Simulation summary

Na2CdSiO4 (C2221), neutral O vacancy (site 2 of 2), 32-atom cell by r²SCAN (remark: doubtful: a label or description may not fit the structure that was computed) -> mean radial displacement of the defect's first coordination shell (positive outward) -0.165 Å